Simulation summary

r2SCAN+rVV10 shifted to the HSE06 gap gives ScSbSe3 [R3m, #160] a calculated onset–gap separation (E_onset − E_gap) of 0.01 eV, an E_onset (direct absorption, α = 10/μm) of 1.79 eV, a direct contribution to the absorption coefficient at 589 nm of 15 per μm and an ideal solar cell efficiency for a 0.5 μm thick absorber with direct absorption only of 32.3 %.
r2SCAN shifted to the HSE06 gap predicts that Zr2Pt2AlBi [I-42d] has a calculated onset–gap separation (E_onset − E_gap) of 0.26 eV, an E_onset (direct absorption, α = 10/μm) of 1.90 eV, a direct contribution to the absorption coefficient at 589 nm of 21 per μm and an ideal solar cell efficiency for a 0.5 μm thick absorber with direct absorption only of 25.0 %.
r2SCAN+rVV10 shifted to the HSE06 gap gives In4Ba5Te4S7 [Imm2, #44] a calculated onset–gap separation (E_onset − E_gap) of 0.37 eV, an E_onset (direct absorption, α = 10/μm) of 3.21 eV, a direct contribution to the absorption coefficient at 589 nm of 0.32 per μm and an ideal solar cell efficiency for a 0.5 μm thick absorber with direct absorption only of 15.0 %.
r2SCAN+U shifted to the HSE06 gap gives FeCdK2F6 [I4/mmm, #139] a calculated onset–gap separation (E_onset − E_gap) of 2.77 eV, an E_onset (direct absorption, α = 10/μm) of 6.05 eV, a direct contribution to the absorption coefficient at 589 nm of 0.00 per μm and an ideal solar cell efficiency for a 0.5 μm thick absorber with direct absorption only of 0.0 %.
r2SCAN+rVV10 shifted to the HSE06 gap predicts that RaPb2P2 [R-3m] has a calculated onset–gap separation (E_onset − E_gap) of 0.50 eV, an E_onset (direct absorption, α = 10/μm) of 1.62 eV, a direct contribution to the absorption coefficient at 589 nm of 17 per μm and an ideal solar cell efficiency for a 0.5 μm thick absorber with direct absorption only of 7.9 %.
r2SCAN+rVV10 shifted to the HSE06 gap gives OsCs2Br2F4 [Fmmm, #69] a calculated onset–gap separation (E_onset − E_gap) of 1.31 eV, an E_onset (direct absorption, α = 10/μm) of 3.27 eV, a direct contribution to the absorption coefficient at 589 nm of 0.016 per μm and an ideal solar cell efficiency for a 0.5 μm thick absorber with direct absorption only of 0.9 %.
r2SCAN+U shifted to the HSE06 gap gives Ac3CeRb4O8 [R-3m, #166] a calculated onset–gap separation (E_onset − E_gap) of 1.69 eV, an E_onset (direct absorption, α = 10/μm) of 5.68 eV, a direct contribution to the absorption coefficient at 589 nm of 0.00 per μm and an ideal solar cell efficiency for a 0.5 μm thick absorber with direct absorption only of 2.7 %.
r2SCAN+rVV10 shifted to the HSE06 gap predicts that LaBaS2F [P4/nmm, #129] has a calculated onset–gap separation (E_onset − E_gap) of 1.77 eV, an E_onset (direct absorption, α = 10/μm) of 3.53 eV, a direct contribution to the absorption coefficient at 589 nm of 0.47 per μm and an ideal solar cell efficiency for a 0.5 μm thick absorber with direct absorption only of 10.4 %.
r2SCAN shifted to the HSE06 gap gives IrNpPbO6 [P-31c, #163] a calculated onset–gap separation (E_onset − E_gap) of 0.07 eV, an E_onset (direct absorption, α = 10/μm) of 2.00 eV, a direct contribution to the absorption coefficient at 589 nm of 16 per μm and an ideal solar cell efficiency for a 0.5 μm thick absorber with direct absorption only of 29.3 %.
r2SCAN+rVV10 shifted to the HSE06 gap gives PaK2Sb2Se6 [C2/m, #12] a calculated onset–gap separation (E_onset − E_gap) of 0.14 eV, an E_onset (direct absorption, α = 10/μm) of 3.54 eV, a direct contribution to the absorption coefficient at 589 nm of 0.00 per μm and an ideal solar cell efficiency for a 0.5 μm thick absorber with direct absorption only of 10.0 %.
r2SCAN+rVV10 shifted to the HSE06 gap predicts that Li2BaSnSe4 [I-42m] has a calculated onset–gap separation (E_onset − E_gap) of 0.75 eV, an E_onset (direct absorption, α = 10/μm) of 3.55 eV, a direct contribution to the absorption coefficient at 589 nm of 0.00 per μm and an ideal solar cell efficiency for a 0.5 μm thick absorber with direct absorption only of 2.1 %.
r2SCAN shifted to the HSE06 gap predicts that MoPa2CaO8 [Cmmm, #65] has a calculated onset–gap separation (E_onset − E_gap) of 1.18 eV, an E_onset (direct absorption, α = 10/μm) of 3.12 eV, a direct contribution to the absorption coefficient at 589 nm of 0.41 per μm and an ideal solar cell efficiency for a 0.5 μm thick absorber with direct absorption only of 7.2 %.
r2SCAN+rVV10 shifted to the HSE06 gap gives Al2AmBr8 [P2/c] a calculated onset–gap separation (E_onset − E_gap) of 0.42 eV, an E_onset (direct absorption, α = 10/μm) of 6.81 eV, a direct contribution to the absorption coefficient at 589 nm of 0.00 per μm and an ideal solar cell efficiency for a 0.5 μm thick absorber with direct absorption only of 4.8 %.
r2SCAN shifted to the HSE06 gap gives Pd2RaS4 [P21/m, #11] a calculated onset–gap separation (E_onset − E_gap) of 0.27 eV, an E_onset (direct absorption, α = 10/μm) of 2.44 eV, a direct contribution to the absorption coefficient at 589 nm of 1.4 per μm and an ideal solar cell efficiency for a 0.5 μm thick absorber with direct absorption only of 17.4 %.
r2SCAN shifted to the HSE06 gap predicts that Np2ZnBa3O9 [P-3m1, #164] has a calculated onset–gap separation (E_onset − E_gap) of 0.06 eV, an E_onset (direct absorption, α = 10/μm) of 4.89 eV, a direct contribution to the absorption coefficient at 589 nm of 0.00 per μm and an ideal solar cell efficiency for a 0.5 μm thick absorber with direct absorption only of 8.0 %.
r2SCAN+rVV10 shifted to the HSE06 gap gives Cs2CaCdP2 [P-4m2] a calculated onset–gap separation (E_onset − E_gap) of 0.13 eV, an E_onset (direct absorption, α = 10/μm) of 2.64 eV, a direct contribution to the absorption coefficient at 589 nm of 2.3 per μm and an ideal solar cell efficiency for a 0.5 μm thick absorber with direct absorption only of 22.2 %.